Calculated properties

r2SCAN meta-GGA run on Sc3Ag2Si4 [C2/m] finished: Ag-site bond length averaged over the 3 nearest neighbours = 2.470 Å